* ordered K1.5Rb0.5NiO2 (space group Amm2): SevenNet-0+D3(BJ) (machine-learned potential) transverse speed of sound in a polycrystal 2.103 km/s, elastic Debye temperature 255.6 K
* ordered CdS0.5Te0.25Se0.25 (space group I-42m): Stillinger-Weber (force field) transverse speed of sound in a polycrystal 2.416 km/s, elastic Debye temperature 264.2 K
* Fe3Pt6NiAg2 (space group C2/m): EAM (force field) transverse speed of sound in a polycrystal 2.016 km/s, elastic Debye temperature 282.4 K
* ordered Ga0.5Al0.5As0.75P0.25 (space group Fmm2): SevenNet-l3i5 (machine-learned potential) transverse speed of sound in a polycrystal 2.803 km/s, elastic Debye temperature 328.1 K
* ordered Ta0.75Nb0.25 (space group Fm-3m): MACE-MPA-0 (machine-learned potential) transverse speed of sound in a polycrystal 1.419 km/s, elastic Debye temperature 182.2 K; vs experiment: Ta0.75Nb0.25 (alloy, Im-3m): Debye temperature = 260 K
* ordered Hf0.25Zr0.75Mn2 (space group P3m1): SevenNet-0 (machine-learned potential) transverse speed of sound in a polycrystal 1.493 km/s, elastic Debye temperature 208.2 K
* Mn3CoB4 (space group Pm): SevenNet-0 (machine-learned potential) transverse speed of sound in a polycrystal 3.300 km/s, elastic Debye temperature 549.0 K
* Ag2ReTcO8 (space group I-4): r2SCAN transverse speed of sound in a polycrystal 1.433 km/s, elastic Debye temperature 201.2 K
* Co4NiPt2Cu5 (space group Pmm2): PET-OMat-S (machine-learned potential) transverse speed of sound in a polycrystal 2.318 km/s, elastic Debye temperature 336.7 K
* In2GaAlAsP3 (space group Pmm2): PET-OMat-S (machine-learned potential) transverse speed of sound in a polycrystal 2.907 km/s, elastic Debye temperature 332.8 K
* YInV2O8 (space group I-4): PET-MAD-S 1.6 (machine-learned potential) transverse speed of sound in a polycrystal 3.201 km/s, elastic Debye temperature 476.0 K
* Li3PSe2S2 (space group Fmm2): SevenNet-0+D3(BJ) (machine-learned potential) transverse speed of sound in a polycrystal 1.449 km/s, elastic Debye temperature 179.3 K